First-principles data

harmonic transition-state theory on optB88-vdW//rev-vdW-DF2 gives the reaction SiH3CH3* → SiH2CH3* + H* on Si-terminated CoSi2(111) precovered with 3.6 CO per nm² (1.12 nm² cell) (remark: the same calculation in rev-vdW-DF2 missed its lab check on clean surfaces' barriers; any barrier to entering the layer is left out) a log10 of the reaction probability per collision from the gas (300 °C, if the layer doesn't block it) of -4.8.
r2SCAN+rVV10 gives the band of the symmetric C-H stretch of CH3 bonded to O (3 modes per cell) at the reacting site before the step O-Hf(OMe)3* + H2S → O-Hf(OMe)2(SH)* + MeOH (earlier: Hf(OMe)4 monomer binds at O-H and loses OMe as MeOH) on α-cristobalite SiO2(101) with 4.9 single silanols per nm² (1.6 nm² cell) a mean length of the stretching bonds of 1.095 Å and a Cartesian force constant between the bond's two atoms (along the bond) of 29.1 eV/Å².
r2SCAN+rVV10 predicts that a single W adatom on Cu(100) with Ru in a quarter of its top layer (remark: not checked against measurements; the adatom is metastable, as it's lower once it enters or rearranges the surface; the slab's magnetism may be an artefact; the added element's arrangement is assumed) has a barrier for exchange with a surface atom of 0.345 eV.
r2SCAN with HSE06 band edges predicts that Ru on the Mg site in MgZn7Se8 (F-43m) (an ordered alloy) has a highest stable charge of 2 e and a lowest stable charge of -1 e.
DD-PBE0 on HSE06 geometries predicts that a complex of B on the C site and P on the Si site in 4H-SiC (4H polytype, charge +1, spin 1/2, on the quasi-cubic site of C and the quasi-cubic site of Si, about C1 symmetry, nucleus: Si with 3 C at 1.87 to 1.91 Å and 1 B at 2.00 Å, 2.0 Å from the atom with the most spin) has a net spin on the atom (in its Voronoi cell) of 0.054 electrons.
HSE06 on r2SCAN geometries gives an O atom (bonded to 2 In and 2 Ga at 1.92 to 2.30 Å) in amorphous phase of In-Ga-Zn-O with 3:2:1 cation stoichiometry (defect-free, quenched sample 5) (remark: such values missed their lab check; a learned potential made the glass) a quadrupole coupling C_Q of ¹⁷O of -1.41 MHz.
DFT-r2SCAN predicts that an O atom (bonded to 3 In and 1 Zn; 2.77 Å from the defect) at an O vacancy (charge +2; the missing O was bonded to 4 In; nearest metals In at 2.3 Å, In at 2.4 Å, In at 2.5 Å, In at 2.6 Å and Ga at 3.5 Å) in amorphous In-Ga-Zn oxide (In:Ga:Zn = 3:1:2) (remark: not checked against measurements; a learned potential made the glass; without the cell's charged background, about 0.2 eV higher per unit of positive charge; with the core hole its sign may differ) has an initial-state O 1s binding-energy shift (relative to its element's mean in the defect-free film) of 0.20 eV and an initial-state O 1s binding-energy shift (relative to the same atom without the defect) of 0.30 eV.
DFT-HSE06 gives Co adatom defect on a suspended 1T-SnS2 monolayer (remark: the adatom has sunk in, nearly as a split interstitial; not checked against measurements) a binding energy of the free neutral atom to the sheet (positive if bound) of 2.98 eV.
DFT-PBEsol predicts that polar o-HfO2 with 6.25% of the cations replaced by Ca and 3.12% of the O sites left vacant as compensation (clamped to the polar phase's (001) plane at +2% biaxial strain, in its own lowest orientation, one quasi-random Hf30Ca2O62 cell) (remark: not checked against measurements) has an energy relative to the polar Pca21 film of -17.6 meV per formula unit.
r2SCAN+rVV10//rev-vdW-DF2 gives the reaction Co(acac)3(g) + 3/2 SiH3Cl(g) → CoSi(s) + 21/8 CH3CHCHC(CH3)O(g) + 1/2 SiHCl3(g) + 3/2 CO2(g) + 3/8 CO(g) + 2 H2(g) (acac: acetylacetonate) (remark: this method missed its lab check, putting depositions too far uphill) an electronic reaction energy of 1.63 eV, a reaction free energy with each gas at 1 bar (200 °C) of -2.03 eV, a reaction free energy with each gas at 1 bar (300 °C) of -2.73 eV and a reaction free energy with each gas at 1 bar (400 °C) of -3.42 eV.
RPBE on r2SCAN geometries gives Sb solute in Ni2Si (Pnma) (rich limits set by the pure elements or spontaneous vacancies, ignoring other compounds) (remark: the same calculation in r2SCAN missed its lab check; this route is in doubt) an equilibrium activation energy of diffusion by Ni vacancies, from its most stable site (Ni-rich) of 5.34 eV and an equilibrium activation energy of diffusion by Ni vacancies, from its most stable site (Si-rich) of 2.26 eV.
DFT-HSE06 gives a complex of La on the Hf site and La on the Hf site in monoclinic HfO2 (P21/c) (charge -1, spin 1/2, about C1 symmetry, nucleus: O with 2 Hf at 2.15 to 2.16 Å and 1 La at 2.54 Å, with the most spin) (remark: this charge is never the stable one) a principal ¹⁷O hyperfine value (smallest in size) of 73.8 MHz, a principal ¹⁷O hyperfine value (middle in size) of 74.2 MHz, a principal ¹⁷O hyperfine value (largest in size) of -292 MHz and a core-polarization part of the isotropic ¹⁷O hyperfine coupling of 104 MHz.
r2SCAN ΔSCF on r2SCAN+rVV10 geometries predicts that a surface Mo atom (bonded to 10 Mo, and to N, C and Co of the adsorbate; 0.2 Å above the adsorbate-free surface's top heavy atom; one of 2 alike) beside intact adsorbed Co(CO)3(NO) on adsorbate-free Mo (110) facet (coverage 0.89 per nm²) (remark: its lab check passed, but had no case like this) has a core-level Mo 3d5/2 binding energy (from the Fermi level, calibrated to one measured line) of 228.00 eV, a core-level Mo 3d5/2 binding-energy shift (relative to the substrate's own line) of 0.10 eV, an initial-state part of the Mo 3d5/2 shift (relative to the substrate's own line) of 0.25 eV and a final-state (screening) part of the Mo 3d5/2 shift (relative to the substrate's own line) of -0.15 eV.
ωB97X-D3(BJ) predicts that the W(OH)F5 + H2O → W(OH)2F4 + HF TS (protolysis, gas phase) (singlet path) has a W-F distance (breaking bond) of 2.24 Å, a W-F Mayer bond order (breaking bond) of 0.42, a H-O distance (breaking bond) of 1.27 Å, a H-O Mayer bond order (breaking bond) of 0.36, a W-O distance (forming bond) of 2.04 Å and a W-O Mayer bond order (forming bond) of 0.81.
DFT-PBEsol predicts that PtAl2 (Fm-3m) (fluorite-type structure, in biaxial tension in (100), equal strains in the plane, free along its normal) (remark: past the first instability in r2SCAN) has a mean in-plane true stress (at 12% biaxial strain) of 18.0 GPa, a mean in-plane true stress (at 14% biaxial strain) of 19.7 GPa, a mean in-plane true stress (at 16% biaxial strain) of 21.1 GPa, a mean in-plane true stress (at 18% biaxial strain) of 22.3 GPa, a mean in-plane true stress (at 20% biaxial strain) of 23.1 GPa and a mean in-plane true stress (at 22% biaxial strain) of 23.5 GPa.
r2SCAN+rVV10 predicts that single Bi atom on free-standing monolayer 1H-MoSe2 with one Se of the top layer substituted by O (where it lands from below) (remark: this method missed its lab check) has a height above the sheet's mid-plane of -4.70 Å.
HSE06 on r2SCAN geometries gives an O atom (bonded to 3 In and 1 Ga; 3.42 Å from the defect) at interstitial H (charge +1; as a hydroxyl; nearest metals Zn at 2.2 Å, In at 2.4 Å, In at 2.6 Å, Ga at 2.6 Å and In at 2.9 Å) in amorphous phase of In-Ga-Zn-O with 3:1:1 cation stoichiometry (remark: such values missed their lab check; a learned potential made the glass) a quadrupole coupling C_Q of ¹⁷O of -2.82 MHz.
r2SCAN + T-matrix and Boltzmann transport gives Ni on the In site in bixbyite In2O3 (Ia-3) (S6-symmetric In site, charge -1, 2 unpaired electrons, no free-carrier scattering, 1e20 defects/cm³) (remark: this method missed its lab check on dopants that give free carriers; leaves out scattering by the defect's spin or reorientation) a mean phonon-defect scattering rate from the mass change alone (0.5 THz) of 0.0037 ns⁻¹, a mean phonon-defect scattering rate from the mass change alone (1 THz) of 0.057 ns⁻¹, a mean phonon-defect scattering rate from the mass change alone (1.5 THz) of 0.29 ns⁻¹, a mean phonon-defect scattering rate from the mass change alone (2 THz) of 0.98 ns⁻¹, a mean phonon-defect scattering rate from the mass change alone (3 THz) of 9.7 ns⁻¹ and a mean phonon-defect scattering rate from the mass change alone (4 THz) of 22 ns⁻¹.
LC-ωPBE-D3(BJ)/SMD//B3LYP-D4 gives the aqueous-phase hydrolysis of the Si-O linkage by water in the SiF3-OSi(OH)3 cluster representing SiO2 (2 further explicit waters, in pure water, associative path) (remark: this method missed its lab check) a Gibbs energy of the reactant complex relative to the separated reactants (25 °C) of 14.3 kJ/mol, a Gibbs energy of the first transition state relative to the separated reactants (Si-O forms, 25 °C) of 24.2 kJ/mol, a Gibbs energy of the first intermediate relative to the separated reactants (adduct, 25 °C) of 4.3 kJ/mol, a Gibbs energy of the second transition state relative to the separated reactants (H transfer, 25 °C) of 8.3 kJ/mol, a Gibbs energy of the second intermediate relative to the separated reactants (adduct, 25 °C) of 7.9 kJ/mol and a Gibbs energy of the third transition state relative to the separated reactants (H transfer, 25 °C) of 26.0 kJ/mol.
rev-vdW-DF2 predicts that a parallel bilayer of H-WTe2 on GaS midway between AbbA BcB and AbbA CaC stacking (sites lettered from the bottom, anions in capitals, strained to a common lattice) (remark: not checked against measurements; sensitive to the choice of valence shells) has an energy relative to AbbA BcB stacking of 7.81 meV per unit cell and an interlayer spacing between the facing atomic planes of 3.433 Å.
r2SCAN+rVV10 predicts that the band of the Si-O stretch of O bonded to three La and Si (mixed with the rock of CH3 bonded to Si; skeletal bend at La bonded to six O; the lower in wavenumber of 2 such; one mode per cell) at the reacting site after the step SiMe3(NMe2) → SiMe3* + NMe2* on adsorbate-free hexagonal La2O3(0001) (1.2 nm² cell) (remark: such values missed their lab check in r2SCAN+rVV10; the product may have lower forms) has a harmonic wavenumber of 803 cm-1 and a harmonic wavenumber with D in place of H of 680 cm-1.
DFT-r2SCAN predicts that a Ga atom (bonded to 4 O; 3.61 Å from the defect) at an O vacancy (charge 0; the missing O was bonded to 3 In; nearest metals In at 1.5 Å, In at 2.2 Å, In at 2.6 Å, In at 3.5 Å and Zn at 3.5 Å) in amorphous phase of In-Ga-Zn-O with 5:1:6 cation stoichiometry (remark: such values missed their lab check; a learned potential made the glass; includes a lasting rearrangement of the glass) has a quadrupole coupling C_Q of ⁷¹Ga of 26.1 MHz and a field-gradient asymmetry η of 0.50.
DFT-r2SCAN gives an In atom (bonded to 6 O; 3.45 Å from the defect) at interstitial H (charge -1; as H on metal; nearest metals Zn at 1.7 Å, Zn at 1.7 Å, Zn at 2.6 Å, Zn at 2.7 Å and Zn at 3.0 Å) in amorphous phase of In-Ga-Zn-O with 2:1:3 cation stoichiometry (remark: such values missed their lab check, which had only other elements; a learned potential made the glass; usually not the lowest form at this charge; includes a lasting rearrangement of the glass) a quadrupole coupling C_Q of ¹¹⁵In of -234 MHz and a field-gradient asymmetry η of 0.72.
RPBE//r2SCAN+rVV10 predicts that the reaction Sc* + 3 F* + 2 CH3SH(g) → Sc vacancy + ScF(SCH3)2(g) + 2 HF(g) at a top Sc atom (originally bonded to 5 F) on ScF3(100) at its fivefold site (1.62 nm² cell) (remark: r2SCAN+rVV10 missed its lab check on which materials etch; includes a rearrangement of the surface; the vacancy's form may be peculiar to r2SCAN+rVV10) has an overall reaction energy per atom removed of 6.55 eV.
optB88-vdW//rev-vdW-DF2 gives HCl adsorbed on the H-precovered (12.8 nm⁻²), Al/Ni-terminated NiAl(110) surface (0.94 nm² cell) (remark: the same calculation in rev-vdW-DF2 missed its lab check on clean surfaces) an adsorption energy (negative if bound) of -0.26 eV and a change in adsorption energy from the clean surface (positive if weaker) of 0.01 eV.
DFT-r2SCAN gives Cu_i at the Ga-terminated core of the Lomer dislocation in GaAs (F-43m) (Burgers vector 1/2⟨110⟩, line along ⟨110⟩, glide plane (001), core structure: 5/7 ring, one defect per 16.0 Å of line) (remark: this method missed its lab check in Si; the clean dislocation would itself be charged; includes the potential of a charged line, which depends on the cell; the crystal between the cell's cores is strongly sheared) a binding energy to the dislocation (positive if they attract, charge +1) of 0.88 eV.
DFT-r2SCAN gives F at the (11-24)[1-100] symmetric tilt grain boundary of hcp Ru (one solute atom per 0.65 nm²) (remark: this method missed its lab check) a segregation energy from a substitutional site in bulk Ru (negative if bound) (most stable site) of -1.88 eV.
DFT-PBEsol predicts that perovskite BaTiO3 with 1 Bi for Ba and 1 Na for Ba in 8 formula units (lowest arrangement found, stress-free, space group Cm, pseudocubic axes a ≤ b ≤ c, single domain at 0 K and fixed strain) (remark: the same calculation in r2SCAN+rVV10 missed its lab check; functionals give different space groups; seems to include a switch that may be irreversible; the cell is polar, so this may be a frozen ferroelectric's response) has a permittivity between fields of ±1 MV/cm (along b) of 143, a polarization induced by 1 MV/cm (along b, in the stiffer sense) of 9.93 μC/cm², an energy density stored at 1 MV/cm (along b, in the stiffer sense) of 3.98 J/cm³, a polarization induced by 1 MV/cm (along b, in the softer sense) of 15.22 μC/cm² and an energy density stored at 1 MV/cm (along b, in the softer sense) of 4.25 J/cm³.
r2SCAN+rVV10 gives the etch step *TaF4 + *F → TaF5(g) (the Ta is an adatom, and takes F from the terrace) on Ta(110) with 0.8 F per nm² on its terrace (1.23 nm² cell) (remark: not checked against measurements; a higher saddle may lie on the way; other bonds change too) an activation barrier of 1.16 eV, a reverse barrier (from the adsorbed products) of 0.77 eV and an overall barrier (largest rise from any state to a later one, desorption included) of 3.65 eV.
r2SCAN+rVV10 gives the band of the free S-H stretch of hydrogen-bonded SH2 bonded to Zn (one mode per cell) at the reacting site after the step S-H* + HfCl4 → S-HfCl3* + HCl on zinc-blende ZnS(110), with one H2S for each top Zn, a third of them split into SH and H (1.2 nm² cell) (remark: the product may have lower forms) a mean length of the stretching bonds of 1.349 Å and a Cartesian force constant between the bond's two atoms (along the bond) of 24.0 eV/Å².
DFT-r2SCAN gives an O vacancy with added NH near the interface of orthorhombic HfO2(100) on amorphous SiO2 (0.7 Å into the orthorhombic HfO2 from interface 1) (remark: one site in one model; a lower state of another sort isn't counted; the passivant doesn't stay bonded at the defect; includes a wider rearrangement of the stack; its depth differs with its charge; not checked against measurements) a binding energy (positive if bound) relative to a free NH radical (Fermi level at the VBM of orthorhombic HfO2) of 5.48 eV.
HSE06 on r2SCAN geometries gives an In atom (bonded to 6 O; 3.64 Å from the defect) at interstitial H (charge +1; as a hydroxyl; nearest metals Ga at 2.4 Å, In at 2.6 Å, In at 2.8 Å, In at 2.9 Å and Zn at 3.2 Å) in amorphous phase of In-Ga-Zn-O with 10:1:1 cation stoichiometry (remark: such values missed their lab check, which had only other elements; a learned potential made the glass; includes a lasting rearrangement of the glass) a quadrupole coupling C_Q of ¹¹⁵In of -140 MHz.